We ran rev-vdW-DF2 on HF* dissociation to F* and H* on the Al/Ru-terminated RuAl(110) surface (remark: not checked against measurements) and found that its surface reaction energy ΔE, each adsorbate in its own cell is -1.26 eV.